DFT (LDA) run on (11-20) CuPY surface (P-6m2), film 11.7 angstroms in thickness (remark: doubtful) finished: density of states within about 0.2 eV of the Fermi level = 0.620 states/eV per atom
SevenNet-0 (machine-learned potential) run on Ga2PdY (Cmcm), neutral Pd antisite on the Y site, 32-atom cell, μi = μi(pure element) finished: formation energy = 1.6 eV